DFT results

compound & system & method & N-N distance in the transition state (breaking bond) [Å] & magnitude of the transition state's imaginary frequency (rigid slab) [cm-1] & net Bader charge on the adsorbate in the transition state [e] & zero-point correction to the forward barrier [eV] \\
\hline
the reaction N2H4* → 2 NH2* on Rh(111) precovered with 1.9 (EtCp) per nm² & 1.57 nm² cell & rev-vdW-DF2 & 1.93 & 303 & -0.08 & -0.09 \\
the reaction N2H4* → 2 NH2* on Ir(111) precovered with 2.5 Me-amd per nm² & 1.61 nm² cell, Me-amd: N,N'-dimethylacetamidinate & rev-vdW-DF2 & 1.86 & 324 & 0.01 & -0.08 \\
reaction (CH3)2NNH2* → N(CH3)2* + NH2* on Ru(0001) precovered with 1.3 cod per nm² & 1.59 nm² cell, cod: 1,5-cyclooctadiene & rev-vdW-DF2 & 1.87 & 386 & -0.15 & -0.10 \\